Crystal & Case & Functional & Remark & Result \\
\hline
hydroxylated m-HfO$_{2}$($\bar{1}$11) with terminal and bridging OH coverages of 2.3 and 2.3 nm⁻² & surface Hf atom (bonded to 6 O, and to F of the adsorbate; 1.6 Å below the adsorbate-free surface's top heavy atom; one of 2 alike) beside intact adsorbed BF3, coverage 0.76 per nm² & r2SCAN on r2SCAN+rVV10 geometries & - & Bader charge of Hf (ground state) 2.68 e; Bader charge of Hf (with the core hole, counting its charge) 2.83 e \\
gas-phase reaction Ga(NMe2)(OiPr)2 → Ga(OiPr)2 + NMe2 & - & a collision-limit estimate on CCSD(T)//PBE0-D3(BJ) & not checked against measurements & log10 of an upper bound on the high-pressure rate constant in s⁻¹ (200 °C) -15.8; log10 of an upper bound on the high-pressure rate constant in s⁻¹ (300 °C) -9.7; log10 of an upper bound on the high-pressure rate constant in s⁻¹ (400 °C) -5.4 \\
sulfur solute at the Σ11[1$\bar{1}$0](113) symmetrical tilt grain boundary in face-centered cubic rhodium & one solute atom per 0.84 nm² & RPBE & the same calculation in r2SCAN missed its lab check & segregation energy from a substitutional site in bulk Rh (negative if bound) (most stable site) -0.64 eV \\
Nb(110) with a terrace Cl density of 0.8 per nm² & etch step *NbCl4 + *Cl → NbCl5(g) (the Nb is an adatom, and takes Cl from the terrace), 1.23 nm² cell & r2SCAN+rVV10 & - & zero-point correction to the reaction energy (to the separated products) -0.01 eV \\